FePt3Ga in C2/c, (100) surface, 8.7 Å film; r2SCAN+rVV10; surface energy per unit area: 1.89 J m-2
Ag6Al, (101) slab, about 9 Å thick ({771} on the underlying cubic axes), with Zn for the outermost Ag; r²SCAN; E_vac − E_F: 4.13 eV
ordered GaAs0.4Sb0.6 in I-4m2, Sn replacing Sb (SnSb) (site 2 of 2), 1 in 9; r²SCAN; lattice parameter along the a axis: 4.195 Å; lattice parameter c: 29.91 Å; mean dopant-site bond length (CN = 4): 2.597 Å; relative variation of the volume per atom: 0.017 %
InMg5Pd in P4/mmm, Cd replacing In (CdIn), 1 in 4; r²SCAN; average DOS within approximately ±0.4 eV of the Fermi level: 0.347 states/eV per atom
Nb5Te in Cmmm, (010) surface, 6.9 Å film; TASK; average DOS within approximately ±0.2 eV of the Fermi level: 0.819 states/eV per atom
AuNi5 in Cmmm; SevenNet-0 (machine-learned potential); incompressibility: 204 GPa
HfZr2Ga2 in P4/mbm, (100) surface, 10.8 Å film; r²SCAN; E_vac − E_F: 3.75 eV
Hg2MgMnTe4 in P-4m2; PBEsol; average DOS within approximately ±0.4 eV of the Fermi level: 0.083 states/eV per atom; spin polarization near the Fermi level: 33.60 %; maximum site-projected spin moment: 4.309 μB
In2BSb3 in I-4m2; GAM (remark: doubtful: it includes the strain energy of another functional's geometry); ΔH_f: 0.42 eV/atom
ordered Mg0.125Cd0.5Zn0.375O in P3m1, neutral vacancy on the Zn sublattice (VZn) (site 1 of 3), 48-atom cell; r²SCAN; net spin magnetic moment per cell: 1.995 μB; maximum site-projected spin moment: 0.635 μB
K2Au2ZrTe4 in C222; BLYP; cell volume per atom: 36.9 Å³/atom
Ca2AgSi3 in Fmmm, Pd substituting for Ag, 1 in 4; rev-vdW-DF2; substitution energy: -1.38 eV